Calculated properties

r²SCAN+rVV10 gives monoclinic lead zirconium titanium oxide (Pb₂ZrTiO₈) (P2/c) a bulk modulus of 151 GPa. r²SCAN gives orthorhombic sodium gallium fluoride (Na₂GaF₅) (Cmcm) a bulk modulus of 51 GPa. r²SCAN gives the (211) surface plane of cubic ThCu₄Zn intermetallic (F-43m) a surface energy of 1.61 J/m². r²SCAN gives monoclinic Al₁₅GaC₄O₁₆ (Pm) a volume of 12.5 Å³ per atom. r²SCAN gives Ni30OsSi9 (Cm) a density of 8.67 g/cm³, an energy above competing phases of 38 meV/atom, a cohesive energy of 5.10 eV/atom and a states at Fermi level of 0.62 per eV per atom. r²SCAN predicts that the (031) surface plane of orthorhombic Sn₂InCuIr₂Ta₂Hf (Imm2) (remark: may be polar) has a surface energy of 1.90 J/m². r²SCAN gives CaRhO3 (I4/m) a density of 5.49 g/cm³, an energy above competing phases of 6 meV/atom, a cohesive energy of 5.12 eV/atom and a states at Fermi level of 0.23 per eV per atom. HSE06+D3 predicts that tetragonal Rb₁₁SbTe₄ (I4/m) has a magnetic moment of 0.00 μB per atom. the study of doping limits (r²SCAN+rVV10, against HSE06's band edges) gives monoclinic gold titanium chloride (AuTi₃Cl₅) (Cm) a p-type doping limit above the valence-band top of -0.60 eV and a n-type doping limit below the conduction-band bottom of 0.50 eV. r²SCAN gives C14 Cr₂Ta a formation energy of 0.07 eV per atom. Experimentally, Cr2Ta (phase not stated) has a formation enthalpy of -6.45 kcal/mol (298 K). HSEsol gives tetragonal sodium copper gallium telluride (NaCu₁₅Ga₁₆Te₃₂) (P-4) a density of 5.93 g/cm³ and an energy above competing phases of 8 meV/atom. r²SCAN gives Zr5Ge4 (P41212) a volume of 19.3 Å³ per atom.